Ca2CoMnO5 (Pnma)
functional: r2SCAN+U
D_calc: 4.17 g cm⁻³
N(E_F): 0.054 per eV per atom

Li₃Lu (P6₃/mmc, #194)
functional: DFT (r2SCAN)
D_calc: 3.60 g cm⁻³
energy above the lowest-energy combination of other phases: 234 meV per atom
crystal binding energy relative to isolated atoms: 2.03 eV atom⁻¹
N(E_F): 0.89 per eV per atom

AgAu₃Lu₂Y₂ (P4̄m2, #115)
functional: DFT (r2SCAN)
D_calc: 11.37 g cm⁻³
energy above the lowest-energy combination of other phases: 21 meV per atom
crystal binding energy relative to isolated atoms: 4.52 eV atom⁻¹
N(E_F): 0.51 per eV per atom

NbSTa (P4/nmm, #129)
functional: r2SCAN+rVV10
D_calc: 10.03 g cm⁻³
energy above the lowest-energy combination of other phases: -6 meV per atom
crystal binding energy relative to isolated atoms: 6.85 eV atom⁻¹
N(E_F): 0.59 per eV per atom

O₁₁V₂Zr₄ (C2/m, #12)
functional: DFT (PBE)
D_calc: 4.72 g cm⁻³
crystal binding energy relative to isolated atoms: 7.11 eV atom⁻¹

GaIrLiTa (F4̄3m, #216)
functional: DFT (PBE)
D_calc: 12.80 g cm⁻³
energy above the lowest-energy combination of other phases: -99 meV per atom
crystal binding energy relative to isolated atoms: 5.50 eV atom⁻¹

Co₂InNp₂ (P4/mbm, #127)
functional: DFT (r2SCAN)
D_calc: 12.12 g cm⁻³
energy above the lowest-energy combination of other phases: 50 meV per atom
crystal binding energy relative to isolated atoms: 4.24 eV atom⁻¹
N(E_F): 1.00 per eV per atom

BaCsScTe₃ (Cmcm, #63)
functional: DFT (PBE)
D_calc: 3.94 g cm⁻³
energy above the lowest-energy combination of other phases: 40 meV per atom
crystal binding energy relative to isolated atoms: 3.70 eV atom⁻¹